{"formula": "CsH₃Pd", "sg": "P6₃/mmc", "xc": "r2SCAN", "nearest-neighbour bond length d(Pd–H) [Å]": 1.80, "nearest-neighbour bond length d(Cs–H) [Å]": 3.21}
{"formula": "BaCaO₄₈P₁₂Zr₈", "sg": "P1̄", "xc": "r2SCAN", "electron effective mass m* [mₑ]": 16.00}
{"formula": "AsCu₃", "sg": "Pmmn", "xc": "r2SCAN", "formation enthalpy [eV/atom]": 0.06, "measured": "AsCu3 (phase not stated): formation enthalpy -11.715 kJ/mol, or -0.030354 eV/atom (298.15 K)"}
{"formula": "AgBaRhSn₂", "sg": "I4̄m2", "xc": "r2SCAN", "occupation n_5s per Sn atom": 1.6, "Sn 5s-band center vs. EF (occupied states) [eV]": -7.53, "occupation n_5p per Sn atom": 3.1, "Sn 5p-band center vs. EF (occupied states) [eV]": -2.55}